DFT results

Ti$_3$ZnN (Pm$\bar{3}$m) by r²SCAN → wavelength (dip in reflectance) 560 nm, reflectance (dip in reflectance) 49 %
V3WRu2 (Cmmm) by r²SCAN → wavelength (dip in reflectance) 660 nm, reflectance (dip in reflectance) 60 %
PuRh$_3$ (Pm$\bar{3}$m) by r²SCAN → wavelength (dip in reflectance) 520 nm, reflectance (dip in reflectance) 57 %
Sc$_6$Ru$_5$Al (Immm) by r²SCAN → wavelength (dip in reflectance) 450 nm, reflectance (dip in reflectance) 41 %